First-principles data

## Si(111), with one H on each top Si atom, then modified (added H: 5.2 per nm²), recoil ejection of SiH3 from the surface, SiH3 recoiling as a unit along the outward normal, bound to the surface by 1 Si–Si bond, its Si initially 0.55 Å below the uppermost atom, 1.15 nm² supercell at 0 K
r2SCAN results
length of its Si-Si bond to the surface (before the kick): 2.34 Å
mean Si-H bond length within the group (before the kick): 1.48 Å
total Bader charge of the group (before the kick): 0.04 e

## surface-hydroxylated (0001) α-Al2O3 (areal density of bridging OH = 15.3 nm⁻²), surface O atom (bonded to H and 2 Al, and to Hf of the adsorbate; 0.1 Å above the adsorbate-free surface's top heavy atom) beside the adsorbed product of the step O-H* + O-HfCl3* → (O)2HfCl2* + HCl (earlier: HfCl4 binds at O-H and loses Cl as HCl), adsorbed at a surface density of 0.73 × 10¹⁴ per cm²
r2SCAN+rVV10 results
remark: the product may have lower forms
bond length O-H: 0.97 Å
shortest bond length O-Al: 1.87 Å
longest bond length O-Al: 2.15 Å
bond length O-Hf (to the adsorbate): 2.33 Å